DFT results

monoclinic TaSbO5 in Pm, no. 6, uniaxial [010] strain of +1.2% / DFT-PBEsol / calculated VBM–CBM gap: 0.6 eV
tetragonal MgZnSnSe4 in I-4, no. 82, +2.25% shear, axes [001] and [100] / DFT-PBEsol / calculated VBM–CBM gap: 1.2 eV
rhombohedral AsSbSTe2 in R3m, no. 160, under an applied pressure of 1 GPa / GW (G0W0@PBE) (remark: doubtful: the step to a band edge, which was taken from another method's bands, may not hold here) / calculated VBM–CBM gap: 0.3 eV
trigonal Al3PAsSb in P3m1, no. 156 / DFT-PBEsol / calculated VBM–CBM gap: 0.4 eV
hexagonal BN / GW (G0W0@PBEsol) / calculated VBM–CBM gap: 5.1 eV; vs expt.: band gap = 5.9 eV (hexagonal)
ferroelectric orthorhombic HfO2, +1.5% isotropic strain within the (001) plane / DFT (LDA) / calculated VBM–CBM gap: 4.3 eV; vs expt.: unstrained HfO2 (monoclinic, P21/c): band gap = 5.7 eV
tetragonal Ba2CaWS6 in I4/m, no. 87, -2% isotropic strain within the (001) plane / HSE06@PBE / calculated VBM–CBM gap: 1.1 eV
tetragonal Na2TiCrO6 in P4/mmm, no. 123 / DFT-PBEsol / calculated VBM–CBM gap: 0.0 eV
monoclinic ordered Sn0.125Si0.875 in Cm, no. 8 / PBE0@PBE / calculated VBM–CBM gap: 1.3 eV
orthorhombic Al2TaNbO8 in Pnc2, no. 30 / DFT-r2SCAN / calculated VBM–CBM gap: 3.4 eV
hexagonal KBi4O6I in P6/mmm, no. 191 / DFT-PBEsol / calculated VBM–CBM gap: 2.0 eV
rhombohedral ordered Mg0.5Zn0.5O in R-3m, no. 166, uniaxial [0001] strain of -1% / GW (G0W0@PBEsol) / calculated VBM–CBM gap: 4.6 eV; vs expt.: Mg0.5Zn0.5O (alloy): band gap = 4.5 eV (film, metastable solid solution)
zinc-blende BP in F-43m / HSEsol / calculated VBM–CBM gap: 1.9 eV; vs expt.: band gap = 2.0 eV (298 K)
trigonal Al4TeSeS2 in P3m1, no. 156, +1.5% [1-100] uniaxial strain, lateral dimensions fixed / r2SCAN+rVV10 / calculated VBM–CBM gap: 0.6 eV
tetragonal SrCaTi2O6 in P4/mmm, no. 123 / DFT (LDA) / calculated VBM–CBM gap: 1.9 eV
cubic SnS2 in Fm-3m, no. 225 / RPBE / calculated VBM–CBM gap: 0.0 eV; vs expt.: SnS2 (P-3m1): band gap = 2.31 eV